At the rev-vdW-DF2 level, AlClI3 adsorbed on the (110) facet of Al3Ta with Al as the terminating layer (remark: a bond is so stretched that an adsorbate may be little more than its pieces) shows a shortest bond from adsorbate Al to surface Ta of 2.72 Å, a shortest bond from adsorbate Al to surface Al of 2.99 Å, a shortest bond from adsorbate I to surface Al of 2.85 Å, a Al-Cl bond length within the adsorbate of 2.18 Å and a Al-I bond length within the adsorbate of 2.63 Å.